Q: What does r²SCAN ΔSCF on HSE06 geometries give for a Si atom (bonded to 3 Si at 2.35 to 2.46 Å; 2.4 Å from the defect's centre; 2.5 Å into the Si from the interface) at a Si vacancy with added 2 H (charge 0; 3.4 Å into the Si from the interface) in a stack of SiO2 on (001) silicon (model 3) (remark: atoms' shifts narrowly missed their lab check; one small model of the interface; the frozen core made Si's shifts 12% too large in test molecules)?
A: The silicon 2p core-electron binding energy relative to its average inside the Si with the defect absent is -0.06 eV.

Task: estimate the r²SCAN ΔSCF on HSE06 geometries result for a Si atom (bonded to 3 O at 1.61 to 1.63 Å and 1 Si at 2.36 Å; 1.4 Å from the defect's centre; 3.5 Å into the amorphous SiO2 from the interface at the C face (000-1) of 4H-SiC) at an O vacancy (charge 0; 3.4 Å into the amorphous SiO2 from the interface at the C face (000-1) of 4H-SiC) in a stack of nitrided SiO2 on the (0001) and (000-1) faces of 4H-SiC (remark: atoms' shifts narrowly missed their lab check; one small model of the interface; the frozen core made Si's shifts 12% too large in test molecules).
Answer: Si 2p core-level shift relative to the same atom in the defect-free structure -0.58 eV